Simulation summary

MgNiPb (Pnma), nonmagnetic calculation by r2SCAN -> ΔE_f -0.09 eV/atom
Li4As2Se3 (P2/c) by r2SCAN -> ΔE_f -0.95 eV/atom
Na3AlS3 (C2) by r²SCAN+rVV10 -> ΔE_f -1.37 eV/atom
Fe2Mo2O10H3 (P-1) by r²SCAN+U -> ΔE_f -1.62 eV/atom
Na2MgSb2 (P4/mbm) by r2SCAN -> ΔE_f -0.46 eV/atom
KClO4 (F-43m) by HSE06 -> ΔE_f -0.59 eV/atom; vs measured: KClO4 (Pnma): formation enthalpy = -0.7476 eV/atom (298.15 K)
CsHgBO3 (C2/c) by r2SCAN -> ΔE_f -1.66 eV/atom
Li2CuSb (F-43m) by PBE -> ΔE_f -0.43 eV/atom
Na3Sc2(BO3)3 (R-3c) by r2SCAN -> ΔE_f -2.85 eV/atom
ZrCo2B (R-3m) by PBE -> ΔE_f -0.25 eV/atom
CsKO (P4/nmm) by r2SCAN -> ΔE_f -1.11 eV/atom
La3TiBi5 (P63/mcm) by PBE -> ΔE_f -0.80 eV/atom
AlF3 (P6/mmm) by r2SCAN -> ΔE_f -3.86 eV/atom; vs measured: AlF3 (R-3c): formation enthalpy = -1504 kJ/mol (298 K)
Ca2LaF7 (Imm2) by r2SCAN -> ΔE_f -4.29 eV/atom
CuCdPS4 (P-42c) by r2SCAN -> ΔE_f -0.47 eV/atom
NaCrSiO4 (P1) by PBE -> ΔE_f -2.24 eV/atom